Relaxed structures from a DFT study of the reaction N(CH3)2* → CH3NCH2* + H* on Si-terminated NbSi2(10-12) precovered with 5.9 C per nm²

They can include metastable forms and reference structures, such as a clean host or a free molecule. Learned potentials proposed many of the starting structures, and made any amorphous part.

A slab (C9Nb27Si60), relaxed in rev-vdW-DF2 with the first 45 atoms held:
96
Lattice="14.3393 0 0 -4.658 10.7008 0 0 0 25" pbc="T T F"
Si 10.837 1.617 6
Si 6.56 2.243 6.037
Si -0.275 5.184 6
Si 9.787 5.81 6.037
Si 2.952 8.751 6
Si -1.325 9.377 6.037
Si 13.782 0.504 6.487
Si 2.67 4.071 6.487
Si 5.897 7.638 6.487
Nb 8.364 0.541 6.881
Si 4.105 1.081 6.863
Nb 11.592 4.108 6.881
Si 7.332 4.648 6.863
Nb 0.479 7.674 6.881
Si 10.559 8.215 6.863
Nb 0.284 2.986 7.313
Nb 3.511 6.553 7.313
Nb 6.738 10.12 7.313
Nb 1.702 0.082 7.744
Nb 4.929 3.648 7.744
Nb 8.156 7.215 7.744
Si 9.119 3.031 7.763
Si -1.993 6.598 7.763
Si 1.234 10.165 7.763
Si 12.238 1.901 8.138
Si 1.126 5.468 8.138
Si 4.353 9.035 8.138
Si 6.803 2.023 8.588
Si 2.526 2.649 8.626
Si 10.03 5.59 8.588
Si 5.753 6.216 8.626
Si -1.082 9.157 8.588
Si 8.981 9.783 8.626
Si 9.748 0.911 9.076
Si -1.364 4.478 9.076
Si 1.863 8.045 9.076
Nb 4.331 0.947 9.47
Si 0.071 1.487 9.451
Nb 7.558 4.514 9.47
Si 3.298 5.054 9.451
Nb 10.785 8.081 9.47
Si 6.525 8.621 9.451
Nb 10.589 3.393 9.901
Nb -0.523 6.96 9.901
Nb 2.704 10.526 9.901
Nb 11.992 0.479 10.32
Si 5.12 3.443 10.296
Nb 0.871 4.031 10.291
Si 8.284 7.044 10.309
Nb 4.109 7.634 10.315
Si -2.779 10.546 10.301
Si 11.53 5.84 10.633
Si 8.228 2.229 10.656
Si 0.286 9.437 10.726
Si 9.246 9.57 11.069
Si 2.719 2.403 11.185
Si 12.79 2.989 11.209
Si 6.005 6.062 11.196
Si 1.73 6.557 11.213
Si 4.899 10.171 11.205
Si 9.125 4.979 11.485
Si 5.591 1.416 11.829
Nb 0.304 1.261 12.041
Nb 3.628 4.844 12.022
Nb 6.808 8.656 11.991
Si -0.648 5.535 12.057
Si -2.394 8.468 12.051
Si 2.475 9.002 12.13
Si 10.207 2.247 12.348
Nb 3.21 0.167 12.494
Nb 6.696 3.84 12.494
Nb 9.608 7.295 12.513
Nb 7.903 0.926 12.88
Si 0.762 3.75 12.903
Nb 11.307 4.643 12.891
Nb 0.113 7.99 12.869
Si 11.636 0.433 12.998
Si 4.129 7.279 12.976
C 4.915 3.422 13.221
C -3.345 10.196 13.162
C -2.906 6.936 13.345
C 8.288 2.749 13.633
C 7.658 5.676 13.572
Si 1.001 10.385 13.612
Si 3.318 2.718 13.738
Si 13.073 2.771 13.748
C 2.263 4.289 13.812
Si 2.051 6.158 13.761
C 8.413 8.526 13.828
Si 5.068 9.86 13.773
C 13.183 0.938 13.909
C 5.525 8.046 13.879
Si 8.972 4.428 13.977
Si 9.391 10.044 14.015
Si -1.464 6.336 14.303
Si 7.159 7.294 14.254
